| Compound | System | Functional | Remark | Removal energy (at the easiest site found, with any ligands taken from the surface) [eV] |
|---|---|---|---|---|
| initially clean Al(110) after adsorption of 6.7 Cl atoms per nm² | removal of one surface atom as AlCl3(g), surface area of 0.90 nm² per cell | rev-vdW-DF2//r2SCAN+rVV10 | not checked against measurements; an upper bound | 1.45 |
| initially bare GaN(10-10), after adsorbing 3.0 HF per nm² | removal of one surface atom as GaF3(g), 0.99 nm² cell | HSE06//r2SCAN+rVV10 | not checked against measurements; an upper bound | 6.43 |
| HBr/wz-ZnO(10-10) adsorption system (4.5 molecules nm⁻², initially bare surface) | removal of one surface atom as ZnBr2(g), surface area of 1.34 nm² per cell | rev-vdW-DF2//r2SCAN+rVV10 | not checked against measurements; an upper bound | 3.14 |
| initially clean Ru(10-10) after adsorption of 17.4 O atoms per nm² | removal of one surface atom as RuO3(g), surface area of 0.92 nm² per cell | rev-vdW-DF2//r2SCAN+rVV10 | not checked against measurements; a rebuilt layer, which a real surface needn't reach; an upper bound; r2SCAN+rVV10's magnetism here may be an artefact | 5.10 |
| AlN(0001), with NH2 on three in four of the top Al atoms and NH3 on the rest, after adsorbing 4.0 HF per nm² | removal of one surface atom as NH3(g), 1.00 nm² cell | r2SCAN+rVV10 | not checked against measurements; an upper bound; the polar slab has an unscreened field | 0.43 |
| initially clean α-Al<sub>2</sub>O<sub>3</sub>(0001) surface after adsorption of 10.2 HBr molecules per nm² | removal of one surface atom as AlBr3(g), surface area of 1.37 nm² per cell | HSE06//r2SCAN+rVV10 | not checked against measurements; a rebuilt layer, which a real surface needn't reach; an upper bound | 0.03 |
| initially clean Mo(100) after adsorption of 10.1 F atoms per nm² | removal of one surface atom as MoF6(g), surface area of 0.79 nm² per cell | r2SCAN+rVV10 | not checked against measurements; an upper bound; r2SCAN+rVV10's magnetism here may be an artefact | 9.16 |
| initially bare cubic TaN(100), after replacing 2.6 N per nm² by O | removal of one surface atom as TaO2(g), 0.77 nm² cell | r2SCAN+rVV10 | not checked against measurements; a rebuilt layer, which a real surface needn't reach; an upper bound; r2SCAN+rVV10's magnetism here may be an artefact; the starting surface has a lower form | 7.06 |
| initially bare NiSi(010), in the setting Pnma, whose b is the shortest axis, after adsorbing 10.6 Br per nm² | removal of one surface atom as Ni(g), 1.13 nm² cell | r2SCAN+rVV10 | not checked against measurements; a rebuilt layer, which a real surface needn't reach; an upper bound; the starting surface has a lower form | 5.55 |
| initially bare amorphous InGaZnO4, after replacing 7.7 O per nm² by 2 F each | removal of one surface atom as GaF3(g), 1.16 nm² cell | RPBE//r2SCAN+rVV10 | not checked against measurements; a rebuilt layer, which a real surface needn't reach; an upper bound; one patch of a glass that a learned potential made | 1.32 |
| hydroxylated m-ZrO<sub>2</sub>(-111) (4.5 bridging OH nm⁻²) after exchange of 4.5 OH nm⁻² for Br | removal of one surface atom as ZrBr4(g), surface area of 1.33 nm² per cell | RPBE//r2SCAN+rVV10 | not checked against measurements; an upper bound | 3.10 |
| Si(110), with one H on each top Si atom, after replacing 9.6 H per nm² by Br | removal of one surface atom as SiBr4(g), 1.25 nm² cell | r2SCAN+rVV10 | not checked against measurements; a rebuilt layer, which a real surface needn't reach; an upper bound | 4.28 |